optB86b-vdW predicts that a bilayer of α-In2Se3 (fourfold side down) on α-In2Se3 (fourfold side up) midway between AcBbA BcCaB and AcBbA CaAbC stacking (sites lettered from the bottom, anions in capitals) (remark: not checked against measurements; a layer's own planes slip at some shifts, so it may keep its form only by symmetry; sensitive to the choice of valence shells) has a total energy with respect to the AcBbA BcCaB configuration of 20.89 meV per unit cell and a distance from the top atomic plane of the lower layer to the bottom atomic plane of the upper layer of 3.167 Å.

optB86b-vdW predicts that a bilayer of α-In2Se3-type Ga2S3 (fourfold side down) on α-In2Se3-type Ga2S3 (fourfold side up) midway between AcBbA BcCaB and AcBbA CaAbC stacking (sites lettered from the bottom, anions in capitals) (remark: not checked against measurements; sensitive to the choice of valence shells) has a total energy with respect to the AcBbA BcCaB configuration of 14.40 meV per unit cell and a distance from the top atomic plane of the lower layer to the bottom atomic plane of the upper layer of 3.244 Å.